- α-Ti (space group P6$_{3}$/mmc), Sb in dilute solid solution: r²SCAN ΔH$_{sol}$(Sb on Ti site) -1.34 eV, ΔH$_{sol}$(Sb on Ti site) at saturation 0.44 eV, volume change per Sb atom substituting for Ti 2.5 Å^3